Computed values

AgBC4P4 (P-43m); PBEsol; energy of formation 1.09 eV per atom
Cd5Hg3S4Se4 (R3m, rhombohedral), point defect Hg_i^{×}, 48-atom cell, from the pure elements; vdW-DF3-opt2 (remark: doubtful: it includes the strain energy of another functional's geometry); defect formation energy 1.87 eV
BaRhPdSb2 (P4/nmm, tetragonal); PET-MAD-S 1.6 (machine-learned potential); bulk modulus 84 GPa
CaZrNbVO8 (I-4m2, tetragonal); BEEF-vdW; energy of formation -2.94 eV per atom
MnFeS3 (P2_1/m, monoclinic); HSEsol; calculated band gap 0.00 eV
HfRuSi (Pnma, orthorhombic), (0 1 0) face, 6.1 Å film; PBEsol; surface energy 2.70 J/m²
Ba3Ti2MnO9 (P-3m1, trigonal), point defect Mn_Ti^{×}, 45-atom cell, from the pure elements; PBEsol (remark: doubtful: the cells may differ in a second way, such as a distortion that only some of them made, so their differences needn't come from the stated change); defect formation energy 4.86 eV
Hf6CuAs2 (P-62m, hexagonal), (10-10) face, 12.7 Å film; HSE06; work function 3.80 eV
Sr2CdSb2 (Cmc2_1, orthorhombic), (0 1 0) face, 8.8 Å film; HSE06; surface energy 0.56 J/m²
Ba2LaTaO6 (C2/m), Rb substituting for Ba, 8.33% Rb; PBEsol (remark: doubtful: the moment doesn't fit the electron count, so bands are partly filled on this k-mesh); net spin moment of the cell 0.799 μB; largest spin moment on one atom 0.046 μB
Ti2MoCu (Fm-3m, cubic), point defect V_Cu^{×}, 32-atom cell; N12; density of states within about 0.4 eV of the Fermi level 0.854 states/eV per atom
Cd5ZnSe5Te (P3, trigonal); r2SCAN; lattice constant a 7.498 Å; lattice constant c 7.072 Å
BaCo2F6 (P-31m, trigonal); PET-OMat-S (machine-learned potential); volume 16.2 Å³ per atom
Pb4Sn3S5Se2 (Cm, monoclinic), point defect S_Pb^{×} (site 1 of 4), 42-atom cell, from the pure elements; PBEsol; defect formation energy 2.03 eV
Mn3SnGe2 (P6/mmm, hexagonal), point defect Cd_Sn, 1 in 6; PBEsol; substitution energy 1.54 eV
VMnCoSi (F-43m, cubic), (1 1 0) face, 7.9 Å film; optPBE-vdW; work function 4.77 eV
Ta3Se4 (P63/m); PET-OMat-S (machine-learned potential); shear modulus (Hill average) 43.93 GPa; Young's modulus (Hill average) 110.3 GPa; elastic constant C11 106.7 GPa; elastic constant C12 40.52 GPa; elastic constant C13 59.04 GPa; elastic constant C33 174.5 GPa
CaMg2Au3 (P4/mmm); PBEsol; calculated band gap 0.00 eV
TaWCo4 (P63mc); EAM (force field); shear modulus (Hill average) 68.93 GPa; Young's modulus (Hill average) 186.1 GPa; elastic constant C11 313.2 GPa; elastic constant C12 158.5 GPa; elastic constant C13 150.6 GPa; elastic constant C33 318.6 GPa
auricupride (AuCu3), point defect In_Cu, 1 in 24; r2SCAN+rVV10+SOC (remark: doubtful: it includes the strain energy of another functional's geometry); substitution energy 0.10 eV
Hf3PtS4Te4 (P2/m, monoclinic), point defect V_Te^{×} (site 2 of 2), 24-atom cell; r2SCAN+SOC; density of states within about 0.4 eV of the Fermi level 0.353 states/eV per atom
InAl2As3 (P1, triclinic); r2SCAN; lattice constant a 4.111 Å; lattice constant b 7.131 Å; lattice constant c 10.88 Å
Sc4FeBi (C2/c, monoclinic), (0 0 1) face, 5.2 Å film; mBEEF (remark: doubtful: it includes the strain energy of another functional's geometry); surface energy 1.21 J/m²
Na2LiCoH6 (P-3m1), neutral Li-on-Co antisite, 60-atom cell, from the pure elements; r2SCAN; defect formation energy 5.19 eV